Calculated properties

orthorhombic Ca2MgPAs (Cmc2_1, #36), neutral As-on-P antisite defect, simulation box of 30 atoms; r2SCANh; calculated largest gap near EF 2.182 eV; calculated energy separation between the highest filled and lowest empty states 2.182 eV
InAu2Bi (Cm); r2SCAN; density of states within about 0.4 eV of the Fermi energy 0.354 states/eV per atom
monoclinic Na4Y2ScInSe8 (C2/m, #12); PET-OMat-S (machine-learned potential); vt (polycrystal) 2.275 km/s; elastic Debye temperature θD 256.6 K
La2PdIn2 (C2/m), (010) surface, 4.0 Å film; PET-OMat-S (machine-learned potential); surface energy per unit area 0.82 J/m^2
hexagonal HfCu2 (11-20) surface (P6/mmm, #191), d_slab = 10.6 Å; HSE03; calculated band gap Eg 0.00 eV
orthorhombic Ag2GeTe3 (110) surface (Cmc2_1, #36), d_slab = 6.6 Å; HSE06; calculated band gap Eg 1.59 eV [experimental value: bulk Ag2GeTe3 (phase not stated): band gap = 0.25 eV (thermal gap, transport)]
tetragonal ordered RuGe0.5Sn0.5 (P4/mmm, #123); optB88-vdW; density of states within about 0.2 eV of the Fermi energy 0.268 states/eV per atom; average electron speed at the Fermi level 5.682 10⁵ m/s
RhPtSi (F-43m); LDA; density of states within about 0.4 eV of the Fermi energy 0.318 states/eV per atom
orthorhombic ordered Cs0.5K0.25Rb0.25Mg0.5Cd0.5Sb (Fmm2, #42); BEEF-vdW; G_Hill 10.25 GPa; VRH Young's modulus 25.64 GPa; Γ-point frequency of the computational cell's topmost phonon branch 221.0 1/cm; formation energy referenced to the Pmm2 phases of CsRbMgCdSb2 and CsKMgCdSb2 0.039 meV/atom; polycrystalline Poisson's ratio ν (Hill average) 0.251; isotropic aggregate VP 2.676 km/s
monoclinic Sc2Se3 (scandium(III) selenide) (P2_1/m, #11), (010) surface plane, d_slab = 9.5 Å; r2SCAN+D3(BJ)-ATM; calculated smallest valence-to-conduction band gap at the same k-point 1.546 eV [experimental value: bulk Sc2Se3 (Fddd): band gap = 2.13 eV]
monoclinic SrRhBi (010) surface (P2_1/m, #11), d_slab = 11.3 Å; optB86b-vdW; calculated band gap Eg 0.00 eV
trigonal BaMgBiH (P3m1, #156); PET-OMAD-S (machine-learned potential); volume per atom 26.0 Å³ per atom